{"compound": "gas-phase reaction SnMe(NMe2)3 + H2O → SnMe(NMe2)2(OH) + HNMe2", "method": "ωB97M(2)//PBE0-D3(BJ)", "remark": "not checked against measurements", "molar enthalpy of reaction, Δ_rH_m, at 298 K [kJ/mol]": -27.9}
{"compound": "bimolecular gas-phase exchange RuOF4 + AlCl3 → RuOClF3 + AlCl2F", "method": "PW6B95-D3(BJ)//ωB97X-D3(BJ)", "remark": "not checked against measurements", "H(products) − H(reactants) at 298 K [kJ/mol]": -66.6}
{"compound": "gas-phase oxidative addition Ru(cod)(CO)2 + SiH4 → RuH(SiH3)(cod)(CO)2", "system": "cod: 1,5-cyclooctadiene", "method": "ωB97M-V//ωB97X-D3(BJ)", "remark": "this method missed its lab check on transition metals' reaction enthalpies; the path may end in a higher isomer of the product", "H(products) − H(reactants) at 298 K [kJ/mol]": -134.5, "ΔG_rxn (100 °C, 1 bar) [kJ/mol]": -73.3, "ΔG_rxn (200 °C, 1 bar) [kJ/mol]": -57.0, "ΔG_rxn (300 °C, 1 bar) [kJ/mol]": -41.1, "ΔG_rxn (400 °C, 1 bar) [kJ/mol]": -25.3}
{"compound": "gas-phase reaction ZnBr2 + NH3 → ZnBr(NH2) + HBr", "method": "ωB97M(2)//PBE0-D3(BJ)", "remark": "not checked against measurements", "molar enthalpy of reaction, Δ_rH_m, at 298 K [kJ/mol]": 119.6}
{"compound": "gas-phase reaction MoHBr5 → MoBr4 + HBr", "method": "ωB97M(2)//PBE0-D3(BJ)", "remark": "not checked against measurements", "molar enthalpy of reaction, Δ_rH_m, at 298 K [kJ/mol]": -89.8}
{"compound": "the gas-phase addition Ta((CH3)3CN)(N(CH3)2)3 + H2O → Ta((CH3)3CNH)(N(CH3)2)3(OH)", "method": "r2SCAN-D4//ωB97X-D3(BJ)", "remark": "not checked against measurements", "H(products) − H(reactants) at 298 K [kJ/mol]": -98.2}
{"compound": "the gas-phase oxidative addition Co(CO)2(NO) + CH3CH2I → Co(C2H5)I(CO)2(NO)", "method": "r2SCAN-D4//ωB97X-D3(BJ)", "remark": "the same calculation in ωB97M-V missed its lab check on transition metals' reaction enthalpies; spin-contaminated; the path may end in a higher isomer of the product", "H(products) − H(reactants) at 298 K [kJ/mol]": -80.0}
{"compound": "gas-phase reaction Pd(hfac)2 + H2 → PdH(hfac) + Hhfac", "system": "hfac: hexafluoroacetylacetonato", "method": "ωB97M(2)//PBE0-D3(BJ)", "remark": "not checked against measurements", "molar enthalpy of reaction, Δ_rH_m, at 298 K [kJ/mol]": 156.9}
{"compound": "gas-phase reaction Nb((CH3)3CN)(N(CH3)2)3 → Nb(N(CH3)2)3 + (CH3)3CN", "method": "rev-vdW-DF2//PBE0-D3(BJ)", "remark": "not checked against measurements; a species has a lower, rearranged form", "298 K enthalpy of reaction [kJ/mol]": 563.6}
{"compound": "gas-phase reaction C2H2 → CHC + H", "method": "ωB97M(2)//PBE0-D3(BJ)", "298 K enthalpy of reaction [kJ/mol]": 565.8}
{"compound": "gas-phase reaction MoO2Br2 + SiH3OSiOSiH3 → MoO2(SiBr(OSiH3)2)Br", "system": "second reactant: a molecular model of a twofold Si, which is a silylene; surface modeled: silica", "method": "ωB97M-V//ωB97X-D3(BJ)", "remark": "not checked against measurements; a species has a lower, rearranged form", "H(products) − H(reactants) at 298 K [kJ/mol]": -117.5, "ΔG_rxn (100 °C, 1 bar) [kJ/mol]": -51.9, "ΔG_rxn (200 °C, 1 bar) [kJ/mol]": -32.7, "ΔG_rxn (300 °C, 1 bar) [kJ/mol]": -13.4, "ΔG_rxn (400 °C, 1 bar) [kJ/mol]": 5.9}
{"compound": "the gas-phase reaction Ta(iPr)F4 → TaHF4 + propene", "method": "r2SCAN-D4//PBE0-D3(BJ)", "remark": "not checked against measurements", "molar enthalpy of reaction, Δ_rH_m, at 298 K [kJ/mol]": 133.8}
{"compound": "gas-phase reaction Al(CH3CH(CH2)CH3)2I → Al(CH3CH(CH2)CH3)I + CH3CH(CH2)CH3", "method": "ωB97M(2)//PBE0-D3(BJ)", "remark": "not checked against measurements", "298 K enthalpy of reaction [kJ/mol]": 331.0}
{"compound": "gas-phase reaction TiF4 + NH3 → TiF3(NH2) + HF", "method": "PBE0-D3(BJ)", "remark": "not checked against measurements", "molar enthalpy of reaction, Δ_rH_m, at 298 K [kJ/mol]": 89.8, "ΔS(298 K, 1 bar) for the reaction [J/(mol K)]": 27}
{"compound": "the gas-phase reaction Rh(OAc)3 + NH3 → Rh(NH2)(OAc)2 + AcOH", "method": "PBE0-D3(BJ)", "remark": "not checked against measurements", "molar enthalpy of reaction, Δ_rH_m, at 298 K [kJ/mol]": 95.9, "ΔS(298 K, 1 bar) for the reaction [J/(mol K)]": 39}
{"compound": "gas-phase reaction CuCl + H2O2 → Cu(OOH) + HCl", "method": "PBE0-D3(BJ)//ωB97X-D3(BJ)", "remark": "the same calculation in ωB97M-V missed its lab check on transition metals' reaction enthalpies", "H(products) − H(reactants) at 298 K [kJ/mol]": 116.8}
{"compound": "the gas-phase reaction Si(CH3)3(OCH3) + SiH(OSiH3)3 → Si(CH3)3(Si(OSiH3)3) + CH3OH", "system": "second reactant: a molecular model of a hydride; surface modeled: silica", "method": "PBE0-D3(BJ)//ωB97X-D3(BJ)", "remark": "not checked against measurements", "H(products) − H(reactants) at 298 K [kJ/mol]": 101.5}
{"compound": "the gas-phase reaction Mg(EtCp)2 + NH3 → Mg(EtCp)(NH2) + EtCpH", "method": "PBE0-D3(BJ)", "remark": "not checked against measurements", "molar enthalpy of reaction, Δ_rH_m, at 298 K [kJ/mol]": 100.2, "ΔS(298 K, 1 bar) for the reaction [J/(mol K)]": 64}
{"compound": "gas-phase reaction Ni(dmamp)2 + HF → NiF(dmamp) + Hdmamp", "system": "dmamp: 1-dimethylamino-2-methyl-2-propoxo", "method": "r2SCAN-D4//PBE0-D3(BJ)", "remark": "not checked against measurements; a ground state's spin is unsure; the program warned about an electronic state", "molar enthalpy of reaction, Δ_rH_m, at 298 K [kJ/mol]": 59.1}
{"compound": "the gas-phase insertion SiF4 + SiH2 → SiH2FSiF3", "method": "PW6B95-D3(BJ)//ωB97X-D3(BJ)", "H(products) − H(reactants) at 298 K [kJ/mol]": -191.8}
{"compound": "gas-phase reaction Ge2H6 + HF → GeH2(GeH3)F + H2", "method": "r2SCAN-D4//PBE0-D3(BJ)", "molar enthalpy of reaction, Δ_rH_m, at 298 K [kJ/mol]": -41.9}
{"compound": "gas-phase reaction Al(CH3CH(CH2)CH3)2(CH3O) → Al(CH3CH(CH2)CH3)(CH3O) + CH3CH(CH2)CH3", "method": "PBE0-D3(BJ)", "remark": "not checked against measurements", "298 K enthalpy of reaction [kJ/mol]": 310.1, "reaction entropy change, ΔS_r, at 298 K and 1 bar [J/(mol K)]": 199}
{"compound": "the gas-phase oxidative addition Ir(C2H4)Cp + SiH2Cl2 → Ir(SiH2Cl)(C2H4)CpCl", "method": "PBE0-D3(BJ)//ωB97X-D3(BJ)", "remark": "the same calculation in ωB97M-V missed its lab check on transition metals' reaction enthalpies", "H(products) − H(reactants) at 298 K [kJ/mol]": -180.2}
{"compound": "gas-phase reaction Sb(OiPr)3 → Sb(OH)(OiPr)2 + propene", "method": "r2SCAN-D4//PBE0-D3(BJ)", "remark": "not checked against measurements", "molar enthalpy of reaction, Δ_rH_m, at 298 K [kJ/mol]": 61.2}
{"compound": "vapor-phase abstraction reaction of ZrF4 with hydrogen atoms producing ZrF3 and HF", "method": "ωB97M-V//ωB97X-D3(BJ)", "remark": "this method missed its lab check on transition metals' reaction enthalpies", "H(products) − H(reactants) at 298 K [kJ/mol]": 86.6, "ΔG_rxn (100 °C, 1 bar) [kJ/mol]": 68.2, "ΔG_rxn (200 °C, 1 bar) [kJ/mol]": 64.0, "ΔG_rxn (300 °C, 1 bar) [kJ/mol]": 60.1, "ΔG_rxn (400 °C, 1 bar) [kJ/mol]": 56.5}
{"compound": "the gas-phase reaction WO2Cl → WOCl + O", "method": "optB88-vdW//PBE0-D3(BJ)", "remark": "not checked against measurements", "298 K enthalpy of reaction [kJ/mol]": 734.1}
{"compound": "gas-phase reaction MoCl5 + Si(OH)(OSiH3)3 → Mo(OSi(OSiH3)3)Cl4 + HCl", "system": "second reactant: a molecular model of a lone silanol; surface modeled: silica", "method": "r2SCAN-D4//ωB97X-D3(BJ)", "remark": "not checked against measurements", "H(products) − H(reactants) at 298 K [kJ/mol]": -38.7}
{"compound": "gas-phase formation of Nb(SiH3)(CH3)3Cl and SiH3Cl from Nb(CH3)3Cl2 and Si2H6 by silylation", "method": "PBE0-D3(BJ)//ωB97X-D3(BJ)", "remark": "not checked against measurements", "H(products) − H(reactants) at 298 K [kJ/mol]": 70.6}
{"compound": "gas-phase reaction InH2(OEt) → InH3 + MeCHO", "method": "ωB97M(2)//PBE0-D3(BJ)", "remark": "not checked against measurements", "molar enthalpy of reaction, Δ_rH_m, at 298 K [kJ/mol]": 100.5}
{"compound": "the gas-phase reaction Ir(hfac)(CO)2 → Ir(CO)2 + hfac", "system": "hfac: hexafluoroacetylacetonate", "method": "optB88-vdW//PBE0-D3(BJ)", "remark": "not checked against measurements; spin-orbit coupling is treated only roughly", "298 K enthalpy of reaction [kJ/mol]": 454.7}
{"compound": "gas-phase oxidative addition Ru(dmbd)(CO)2 + SiH4 → RuH(SiH3)(dmbd)(CO)2", "system": "dmbd: 2,3-dimethylbutadiene", "method": "PBE0-D3(BJ)//ωB97X-D3(BJ)", "remark": "the same calculation in ωB97M-V missed its lab check on transition metals' reaction enthalpies; the bond is only partly broken in the product", "H(products) − H(reactants) at 298 K [kJ/mol]": -112.9}
{"compound": "bimolecular gas-phase exchange MoO2F2 + SiH2Cl2 → MoO2ClF + SiH2ClF", "method": "r2SCAN-D4//ωB97X-D3(BJ)", "remark": "not checked against measurements", "H(products) − H(reactants) at 298 K [kJ/mol]": -43.0}